DFT results

Task: estimate the HSEsol result for Pb$_{2}$CdMn$_{2}$Se$_{3}$Br$_{4}$ (C2/m).
Answer: net magnetic moment μ 0.0 Bohr magnetons per atom

Q: What does r2SCAN meta-GGA give for RhSnSbO$_{6}$ (Pc)?
A: The net magnetic moment μ is 0.0 Bohr magnetons per atom.

Q: What does DFT (PBEsol) give for Cu$_{2}$Ga$_{4}$Bi (I4/mmm)?
A: The net magnetic moment μ is 0.0 Bohr magnetons per atom.

Task: estimate the DFT (PBEsol) result for ZrTcGe (P$\bar{6}$2m).
Answer: net magnetic moment μ 0.0 Bohr magnetons per atom

Task: estimate the r2SCAN meta-GGA result for Ti3TaN4 (I4/mmm).
Answer: net magnetic moment μ 0.0 Bohr magnetons per atom

Task: estimate the r2SCAN+rVV10 result for Ba2ZnTeO6 (R-3m).
Answer: net magnetic moment μ 0.0 Bohr magnetons per atom

Q: What does r2SCAN+rVV10 give for Zr2Se5S (Pm)?
A: The net magnetic moment μ is 0.0 Bohr magnetons per atom.

Q: What does r2SCAN meta-GGA give for trisodium hexafluoroaluminate (Na$_{3}$AlF$_{6}$) (R$\bar{3}$)?
A: The net magnetic moment μ is 0.0 Bohr magnetons per atom.

Q: What does r2SCAN+U give for CrMo$_{8}$O$_{27}$ (Ama2)?
A: The net magnetic moment μ is 0.0 Bohr magnetons per atom.

Task: estimate the r2SCAN meta-GGA result for CdGaSbTe (R3m).
Answer: net magnetic moment μ 0.0 Bohr magnetons per atom

Q: What does r2SCAN+rVV10 give for K$_{2}$NaTaSe$_{2}$S$_{2}$ (Fmm2)?
A: The net magnetic moment μ is 0.0 Bohr magnetons per atom.

Q: What does HSE06 hybrid DFT give for Pb$_{2}$FeOsO$_{6}$ (R3) (remark: the magnetic order is undecided)?
A: The net magnetic moment μ is 0.2 Bohr magnetons per atom.